Computed values

| formula | space group | system | theory | remark | result | measured |
|---|---|---|---|---|---|---|
| SnZn₂SiO₆ | R3, No. 146 | - | DFT-r2SCAN | - | ρ_calc 6.121 g cm⁻³; avg. NN distance r_NN 1.869 Å; length of lattice vector a 5.061 Å; lattice constant c 13.71 Å; average Zn-site bond length (6 nearest neighbors) 2.159 Å | - |
| zinc-blende CdS | F4̄3m, No. 216 | - | HSE06@PBE | - | computed min. direct gap 1.976 eV | band gap 2.42 eV (sphalerite, 298 K) |
| GeTiO₃ | R3̄, No. 148 | - | DFT-PBE | without LO-TO splitting | maximum zone-center phonon frequency (no LO-TO splitting) 665 1/cm | - |
| CdPbSeTe | R3m, No. 160 | - | PBE+D3(BJ) | without LO-TO splitting | maximum zone-center phonon frequency (no LO-TO splitting) 176 1/cm | - |
| CSi3O8 | Cmmm | - | HSE06@PBE | - | computed energy band gap 4.00 eV | - |
| ordered CGe₀.₅Si₀.₅ | C2/m, No. 12 | pressurized to 6 GPa | DFT-PBE | - | mean density of states in a window of roughly ±0.2 eV centred on E_F 0.152 states/eV per atom | - |
| Mg₂SiO₄ | C2/m, No. 12 | pressurized to 7.5 GPa | DFT-PBE | - | relative enthalpy ΔH vs. the Pnma polymorph 237.4 meV per atom | - |
| Ta₂LuYO₈ | P2, No. 3 | - | DFT-PBEsol | - | volume 12.0 Å^3/atom | - |